Simulation summary

According to optB88-vdW on rev-vdW-DF2 geometries, an ordered monolayer of the phosphonic acid C12H24F3O3P (R-PO(OH)2 → RPO3H* + ½ H2, R = 12,12,12-trifluorododecyl) on clean Co(0001) (4.76 × 10¹⁴ molecules/cm², 1 per cell) (remark: not checked against measurements; uncertain by about 0.2 μB) has a change in the ferromagnetic slab's spin moment on coating of 0.0 μB per molecule. According to BEEF-vdW on rev-vdW-DF2 geometries, an ordered monolayer of the phosphonic acid C11H25O4P (R-PO(OH)2 → RPO3H* + ½ H2, R = 11-hydroxyundecyl) on clean Ni(111) (4.81 × 10¹⁴ molecules/cm², 1 per cell) (remark: not checked against measurements; uncertain by about 0.2 μB) has a change in the ferromagnetic slab's spin moment on coating of 0.2 μB per molecule.